crystal & symmetry & system & functional & change in volume [%] \\
\hline
ilmenite-type TiMgO$_3$ & - & under 7.5 GPa & DFT (PBEsol) & -3.911 \\
xenotime-type LuPO$_4$ & - & under 6 GPa & DFT (PBEsol) & -3.486 \\
hcp Cd & - & under 4 GPa & DFT (PBEsol) & -5.379 \\
D022 Al$_3$V & I4/mmm & under 12 GPa & r2SCAN meta-GGA & -7.486 \\